| compound | system | theory | separation between the cobalt atom and each of its 4 nearest gallium atoms [Å] | harmonic cobalt–gallium stretch constant for the 4 closest gallium atoms [eV/Å²] | separation between the cobalt atom and each of its 6 nearest arsenic atoms [Å] | harmonic cobalt–arsenic stretch constant for the 6 closest arsenic atoms [eV/Å²] |
|---|---|---|---|---|---|---|
| GaAs (gallium(III) arsenide) | Co interstitial defect (Coᵢ), defect charge +1, spin magnetic moment 2 μ_B | r2SCAN | 2.55 | 2.2 | 2.84 | 0.7 |